Computed values

MgPo (P63mc), type: NiAs by the relaxation of a second structure type (r²SCAN) => volume change on transformation to the NiAs-type structure -21.8 %, change in DFT band gap on transformation to the NiAs-type structure -0.85 eV